Ti₃RuPd₂ (space group P4/mmm) was studied in DFT (r2SCAN), where its shortest Ti–Ru bond length equals 2.63 Å and its shortest Ti–Pd bond length equals 2.69 Å. KYCoBr₆ (space group C2) was studied in r2SCAN+U+rVV10, where its shortest Co–Br bond length equals 2.62 Å, its shortest Y–Br bond length equals 2.79 Å and its shortest K–Br bond length equals 3.22 Å. Within DFT (r2SCAN), Mg₄PdZn₂ (space group R3̄m) is found to have a shortest Mg–Zn bond length of 2.69 Å and a shortest Mg–Pd bond length of 2.76 Å. KNi₄(PO₄)₃ (space group Pnnm) was studied in r2SCAN+U, where its shortest P–O bond length equals 1.50 Å, its shortest Ni–O bond length equals 1.95 Å and its shortest K–O bond length equals 2.72 Å. Within r2SCAN+rVV10, C₁₁H₁₇CdCl₂N₃ (space group P1̄) is found to have a shortest H–C bond length of 1.08 Å, a shortest N–C bond length of 1.27 Å, a shortest N–Cd bond length of 2.34 Å and a shortest Cd–Cl bond length of 2.49 Å. Within DFT (r2SCAN), ScMg2Pd9 (space group P4/mmm) is found to have a shortest Mg–Pd bond length of 2.77 Å, a Pd–Pd nearest-neighbor distance of 2.78 Å and a shortest Sc–Pd bond length of 2.79 Å. Y₄RhSn₈ (space group Pmm2) was studied in DFT (r2SCAN), where its shortest Rh–Sn bond length equals 2.54 Å, its Sn–Sn nearest-neighbor distance equals 2.92 Å and its shortest Y–Sn bond length equals 3.17 Å. Within r2SCAN+U, AgCu4(AsO4)3 (space group C2/c) is found to have a shortest As–O bond length of 1.68 Å, a shortest Cu–O bond length of 1.91 Å and a shortest Ag–O bond length of 2.49 Å. C₇H₁₄ClNS₂Sn (space group P1̄) was studied in r2SCAN+rVV10, where its shortest H–C bond length equals 1.09 Å, its shortest N–C bond length equals 1.32 Å, its shortest C–S bond length equals 1.71 Å, its shortest Sn–C bond length equals 2.12 Å and its shortest Sn–Cl bond length equals 2.49 Å. MgHf₆Rh₅ (space group Immm) was studied in DFT (r2SCAN), where its shortest Hf–Rh bond length equals 2.66 Å and its shortest Mg–Hf bond length equals 2.86 Å. Cs₂CuZnCl₆ (space group I4/mmm) was studied in r2SCAN+U+rVV10, where its shortest Zn–Cl bond length equals 2.21 Å, its shortest Cu–Cl bond length equals 2.30 Å and its shortest Cs–Cl bond length equals 3.55 Å. Within DFT (r2SCAN), Sc₂Ir₅SiB₂ (space group P4/mbm) is found to have a shortest Ir–B bond length of 2.22 Å, a shortest Ir–Si bond length of 2.58 Å and a shortest Sc–B bond length of 2.61 Å. V₄MoPt₅ (space group P4/mmm) was studied in DFT (r2SCAN), where its Mo–Mo nearest-neighbor distance equals 2.71 Å, its Pt–Pt nearest-neighbor distance equals 2.71 Å and its V–V nearest-neighbor distance equals 2.71 Å. Fe₂Pd₅Al (space group Pbam) was studied in DFT (r2SCAN), where its shortest Pd–Al bond length equals 2.52 Å and its shortest Fe–Pd bond length equals 2.62 Å. Sr₃Pd₃In₈ (space group C2/m) was studied in DFT (r2SCAN), where its shortest Pd–In bond length equals 2.72 Å and its shortest Sr–In bond length equals 3.28 Å. C8H2Br4S2 (space group C2/c) was studied in r2SCAN+rVV10, where its shortest C–H bond length equals 1.08 Å, its C–C nearest-neighbor distance equals 1.37 Å, its shortest C–S bond length equals 1.71 Å and its shortest C–Br bond length equals 1.87 Å. Li₂AgScBr₆ (space group R3) was studied in r2SCAN+rVV10, where its shortest Sc–Br bond length equals 2.64 Å, its shortest Li–Br bond length equals 2.66 Å and its shortest Ag–Br bond length equals 2.75 Å. Within r2SCAN+rVV10, Ba4Se3S (space group Cmmm) is found to have a shortest Ba–S bond length of 3.24 Å and a shortest Ba–Se bond length of 3.28 Å. La₂Zn₁₇ (space group R3̄m) was studied in DFT (r2SCAN), where its Zn–Zn nearest-neighbor distance equals 2.58 Å and its shortest La–Zn bond length equals 3.15 Å. Within r2SCAN+U, Rb₂FeP₂O₆ (space group C2/m) is found to have a shortest P–O bond length of 1.53 Å, a shortest Fe–O bond length of 2.08 Å and a shortest Rb–O bond length of 2.89 Å. Within DFT (r2SCAN), HoCuSb2 (space group P4/nmm) is found to have a shortest Cu–Sb bond length of 2.65 Å, a Sb–Sb nearest-neighbor distance of 3.00 Å and a shortest Ho–Sb bond length of 3.14 Å. Within DFT (r2SCAN), Y₂Pd₃Zn (space group P6₃/mmc) is found to have a shortest Pd–Zn bond length of 2.63 Å and a shortest Y–Pd bond length of 2.99 Å. Within DFT (r2SCAN), MgRu₂Sb₂ (space group I4/mmm) is found to have a shortest Ru–Sb bond length of 2.55 Å and a shortest Mg–Sb bond length of 3.42 Å. Within DFT (r2SCAN), BaAl₂P₂ (space group P2₁/c) is found to have a shortest Al–P bond length of 2.41 Å and a shortest Ba–P bond length of 3.20 Å. Within DFT (r2SCAN), TlFeC₃O₄N (space group P2₁3) is found to have a shortest C–O bond length of 1.16 Å, a shortest O–N bond length of 1.18 Å, a shortest Fe–N bond length of 1.64 Å and a shortest Tl–O bond length of 3.01 Å. RbPuTeBr₂ (space group Cmcm) was studied in r2SCAN+rVV10, where its shortest Pu–Br bond length equals 2.84 Å, its shortest Pu–Te bond length equals 3.16 Å and its shortest Rb–Br bond length equals 3.38 Å. Cs₂VI₆ (space group R3̄m) was studied in r2SCAN+U+rVV10, where its shortest V–I bond length equals 2.77 Å and its shortest Cs–I bond length equals 4.00 Å. Within r2SCAN+rVV10, YInSn2Cl8 (space group P-1) is found to have a shortest Sn–Cl bond length of 2.53 Å, a shortest Y–Cl bond length of 2.62 Å and a shortest In–Cl bond length of 3.09 Å. Sr6AsN2Cl3 (space group C2/m) was studied in r2SCAN+rVV10, where its shortest Sr–N bond length equals 2.64 Å, its shortest Sr–As bond length equals 2.96 Å and its shortest Sr–Cl bond length equals 2.99 Å. YCr₃O₉ (space group P1) was studied in r2SCAN+U, where its shortest Cr–O bond length equals 1.56 Å and its shortest Y–O bond length equals 2.21 Å. Sc₃Mg₃In₂ (space group Amm2) was studied in DFT (r2SCAN), where its shortest Sc–In bond length equals 3.11 Å and its Mg–Mg nearest-neighbor distance equals 3.13 Å. Within DFT (r2SCAN), YSc₂Se₃ (space group Immm) is found to have a shortest Sc–Se bond length of 2.70 Å and a shortest Y–Se bond length of 2.79 Å.